DFT results

vulcanite CuTe (Pmmn), neutral Te vacancy, 32-atom cell, Te-rich | r2SCAN+D3(BJ) | E_form: 1.4 eV
ordered LiTa₀.₅Nb₀.₅O₃ (R3, No. 146), neutral missing oxygen atom (v_{O}) (site 2 of 2), 40 atoms per supercell, pure elements as reference | PBE | E_form: 6.1 eV
beta-ThCl₄, neutral missing thorium atom (v_{Th}), Cl-rich limit, 30-atom supercell | MACE-MPA-0 (machine-learned potential) (remark: doubtful: the cell, or its vacuum, may be too small for this result) | E_form: 0.5 eV
ordered SnSSe₀.₅Te₀.₅ (P3m1, No. 156), neutral hydrogen interstitial defect (Hᵢ), 36 atoms per supercell, pure elements as reference | SevenNet-l3i5 (machine-learned potential) (remark: doubtful: it includes the strain energy of another functional's geometry) | E_form: 0.4 eV
Ag₂Al₅ (R-3m, No. 166), neutral missing aluminum atom (v_{Al}) (site 1 of 3), Al-rich limit, 28-atom supercell | SCAN (remark: doubtful: it includes the strain energy of another functional's geometry) | E_form: 0.8 eV
Ti₃NbAl₂C₂ (P3m1, No. 156), neutral missing titanium atom (v_{Ti}) (site 2 of 3), 32 atoms per supercell, pure elements as reference | PET-OMat-S (machine-learned potential) | E_form: 5.1 eV
Sc4IrCuAl2 (R-3m), neutral Al vacancy, under +0.5% of biaxial strain in the (0001) plane ({111} on the underlying cubic axes), 32-atom cell, from the pure elements | PET-MAD-S 1.6 (machine-learned potential) | E_form: 1.1 eV
IrPt (R-3m, No. 166), neutral missing platinum atom (v_{Pt}), Ir-rich limit, 32-atom supercell | r²SCAN (remark: doubtful) | E_form: 1.1 eV
AlN, neutral missing aluminum atom (v_{Al}) in a sheet, Al-rich limit, 32-atom supercell | SevenNet-0 (machine-learned potential) | E_form: 8.7 eV
Ge₃SSeTe (P3m1, No. 156), neutral tellurium-on-selenium antisite defect (Te_{Se}), 24 atoms per supercell, pure elements as reference | LDA (remark: doubtful: it includes the strain energy of another functional's geometry) | E_form: 0.4 eV
BCT-ZnO, neutral oxygen self-interstitial (Oᵢ), 32-atom supercell at +3% equibiaxial strain parallel to (001), O-rich growth conditions | BLYP+D3(BJ) (remark: doubtful: it includes the strain energy of another functional's geometry) | E_form: 0.9 eV
InAl4Sb5 (P1), neutral Al vacancy (site 3 of 4), 30-atom cell, from the pure elements | AM05 (remark: doubtful: it includes the strain energy of another functional's geometry) | E_form: 2.3 eV
CuBiOTe (P4/nmm, No. 129), neutral missing tellurium atom (v_{Te}), 32 atoms per supercell, pure elements as reference | SevenNet-0 (machine-learned potential) | E_form: 2.2 eV
LiCrS₂ (C2/m, No. 12), neutral missing chromium atom (v_{Cr}), 32 atoms per supercell, pure elements as reference | MACE-MPA-0 (machine-learned potential) | E_form: 3.6 eV
rock-salt GaN, neutral oxygen interstitial defect (Oᵢ), Ga-rich limit, 32-atom supercell | PBE | E_form: 0.8 eV
rhombohedral Al₄C₃, neutral missing carbon atom (v_{C}) (6-fold site), 49-atom supercell at +1.5% equibiaxial strain parallel to (0001), Al-rich growth conditions | r²SCAN (remark: doubtful: it includes the strain energy of another functional's geometry) | E_form: 2.5 eV
ordered Sn₀.₁₂₅Si₀.₈₇₅C (Cm, No. 8), neutral missing carbon atom (v_{C}) (site 5 of 8), 32 atoms per supercell, pure elements as reference | LDA (remark: doubtful: it includes the strain energy of another functional's geometry) | E_form: 4.1 eV
Ti5CN4 (C2/m), neutral N vacancy (site 1 of 2), 30-atom cell, from the pure elements | rev-vdW-DF2 (remark: doubtful: it includes the strain energy of another functional's geometry) | E_form: 2.9 eV
calcite-type FeBO₃ (R-3c, No. 167), neutral missing boron atom (v_{B}), 40 atoms per supercell, pure elements as reference | PBEsol (remark: doubtful) | E_form: 6.3 eV
HfTiTa2Si8 (Pm), neutral Ta-on-Si antisite (site 3 of 8), 24-atom cell, from the pure elements | PET-OMat-S (machine-learned potential) | E_form: 1.5 eV
rock-salt BaTe (Fm-3m), neutral H interstitial, 32-atom cell, Te-rich | AM05 (remark: doubtful: it includes the strain energy of another functional's geometry) | E_form: 1.6 eV
GaAl2N3 (Cmc21), neutral Ga-on-Al antisite (site 2 of 2), 48-atom cell, from the pure elements | PBEsol | E_form: 1.8 eV
Sn3GeO8 (C2/m), neutral O vacancy (site 1 of 3), 36-atom cell, from the pure elements | SevenNet-0 (machine-learned potential) | E_form: 4.0 eV
ordered MgGe₀.₅Si₀.₅O₃ (R3, No. 146), neutral missing germanium atom (v_{Ge}), 40 atoms per supercell, pure elements as reference | r²SCAN (remark: doubtful: it includes the strain energy of another functional's geometry) | E_form: 10.8 eV
YSc₃AlN₅ (R3m, No. 160), neutral missing nitrogen atom (v_{N}) (site 5 of 5), 30 atoms per supercell, pure elements as reference | PBE (remark: doubtful) | E_form: 3.2 eV
Cu (Fm-3m, No. 225), neutral monovacancy (v_{Cu}), 27 atoms per supercell, pure elements as reference | PBEsol | E_form: 1.3 eV; vs expt.: Cu (Fm-3m): vacancy formation energy = 1.17 eV (monovacancy, trapping model analysis, positron annihilation)
Zr₃Ge₃N₈ (R3, No. 146), neutral missing nitrogen atom (v_{N}) (next to 3 Ge), 28 atoms per supercell, pure elements as reference | revTPSS (remark: doubtful: it includes the strain energy of another functional's geometry) | E_form: 1.9 eV
LiCuIn₂Te₄ (I-4, No. 82), neutral missing lithium atom (v_{Li}), referenced to the elemental phases, 32 atoms per supercell, biaxial ε∥ = +2% in (001) | PBEsol | E_form: 2.1 eV
MnB₂ (P6/mmm, No. 191), neutral nitrogen interstitial defect (Nᵢ), B-rich limit, 24-atom supercell | r²SCAN (remark: doubtful: it includes the strain energy of another functional's geometry) | E_form: 6.4 eV
15R-SiC (R3m), neutral Si vacancy (site 2 of 5), 70-atom cell, Si-rich | PBEsol | E_form: 8.2 eV
ordered Ga₀.₅Al₀.₅As₀.₇₅Sb₀.₂₅ (R3m, No. 160), neutral aluminum-on-gallium antisite defect (Al_{Ga}) (next to 4 As), 32 atoms per supercell, pure elements as reference | PET-OMat-S (machine-learned potential) | E_form: -0.3 eV
MgCuO₂ (I4₁/amd, No. 141), neutral missing copper atom (v_{Cu}), 32 atoms per supercell, pure elements as reference | LDA | E_form: 0.9 eV